Computed values

| compound | space group | functional | remark | d ln M/d ln V | hydrostatic bulk modulus [GPa] | experiment |
|---|---|---|---|---|---|---|
| MoO2Te | No. 2 | r²SCAN+U | - | 0.28 | 105 | - |
| FeLa4O8 | No. 65 | r²SCAN+U | - | 0.12 | 134 | - |
| VNb3S6 | No. 182 | r2SCAN | - | 0.87 | 97.0 | - |
| Al2GaCa8 | No. 12 | r2SCAN | - | 1.40 | 27.2 | - |
| RhNb2Ti8 | No. 12 | r2SCAN | - | 7.50 | 129 | - |
| Mn (manganese metal) | No. 161 | r2SCAN | - | 0.79 | 65.9 | Mn (I-43m): bulk modulus 118 GPa (293 K) |
| MnPd5Zn4 | P4/mmm | r2SCAN | - | 0.36 | 156 | - |
| Ga3Nb3Ti7Sb3 | No. 189 | r2SCAN | - | 3.19 | 135 | - |
| IrCo3Sc4 | No. 47 | r2SCAN | - | 1.85 | 116 | - |
| Mn8N | No. 139 | r2SCAN | - | 0.67 | 86.9 | - |
| Zn3FeZr4 | No. 123 | r2SCAN | - | 2.46 | 113 | - |
| SrMnAuP | P4/nmm | r2SCAN | - | 0.53 | 57.4 | - |
| RuMnAs2 | No. 31 | r2SCAN | - | 0.99 | 116 | - |
| MnCeSi2 | No. 63 | r2SCAN | - | 0.95 | 84.1 | - |
| In4ZnY5 | No. 123 | r2SCAN | - | -0.08 | 62.4 | - |
| Mn2SnP3O12 | No. 167 | r²SCAN+U | - | 0.16 | 136 | - |
| GaV4C2Sb | No. 187 | r2SCAN | - | 5.29 | 160 | - |
| Eu2PI | No. 166 | r²SCAN+rVV10 | - | 0.00 | 35.4 | - |
| CuCo4Ti5 | No. 123 | r2SCAN | - | 1.93 | 155 | - |
| PtNi6Sb | No. 225 | r2SCAN | - | 1.68 | 195 | - |
| PtMnTeO6 | No. 163 | r²SCAN+U | - | 0.08 | 121 | - |
| Al2W3V3 | No. 155 | r2SCAN | - | 4.45 | 216 | - |
| Zn2EuAs2 | No. 164 | r2SCAN | - | 0.00 | 63.0 | - |
| Ni4Pd3Pt2 | C2/m | r2SCAN | - | 0.53 | 192 | - |
| NiSc6Ge2 | No. 189 | r2SCAN | - | -0.19 | 84.2 | - |
| TiCrO4 | No. 14 | r²SCAN+U | - | 1.15 | 243 | - |
| Pt2RhTi3 | No. 123 | r2SCAN | - | 0.87 | 206 | - |
| Ho2Ni3B6 | Cmmm | r2SCAN | 4f moments left out | 5.03 | 199 | - |
| AgCuF4 | P21/c | r2SCAN | - | -0.02 | 39.1 | - |
| Gd6FeBi2 | P-62m | r²SCAN+rVV10 | - | 0.05 | 56.9 | - |
| Ru4Mn2BaO11 | No. 15 | r²SCAN+U | - | 0.94 | 158 | - |
| Mn6CaP4 | No. 187 | r2SCAN | - | 1.03 | 65.0 | - |